Computed values

MACE-MPA-0 (machine-learned potential) predicts that C2SiTa (P-4m2, tetragonal) has a C44 of 23.43 GPa, a Poisson's ratio νH in the Hill approximation of 0.380, a speed of sound (longitudinal, polycrystalline) of 5.095 km s⁻¹, a transverse wave speed cT in a polycrystalline solid of 2.244 km s⁻¹ and a θD^el of 328.4 K.